Calculated properties

Formula, System, Functional, Remark, "Reaction energy per molecule (from the uncoated surface and the gas, negative if favourable) [eV]"
(111) face of bare copper, "ordered monolayer of the thiol C11H24S (R-SH → RS* + ½ H2, R = undecyl), 3.64 molecules per nm², 1 per cell", BEEF-vdW on rev-vdW-DF2 geometries, not checked against measurements; without the metal adatoms that real thiolates bind, -1.30